Simulation summary

- 2H-aluminum nitride, complex of a carbon dopant on a nitrogen site and an yttrium dopant on an aluminum site, charge 0, spin 1/2, about C3v symmetry, nucleus: Al with 4 N at 1.89 to 1.95 Å, 7.15 Å from the atom with the most spin: PBEsol on HSE06 geometries ²⁷Al C_Q 3.66 MHz, spin-up minus spin-down electron count in the atom's Voronoi cell 0.001 electrons
- θ-alumina, complex of a nitrogen dopant on an oxygen site and the aluminum vacancy, charge -2, spin 1, on the Al site with 4 O at a mean 1.77 Å and the O site with 3 Al at a mean 1.83 Å, about Cs symmetry, nucleus: Al with 6 O at 1.84 to 1.96 Å, part of the defect, 3.53 Å from the atom with the most spin: PBEsol on HSE06 geometries ²⁷Al C_Q 4.82 MHz, spin-up minus spin-down electron count in the atom's Voronoi cell 0.000 electrons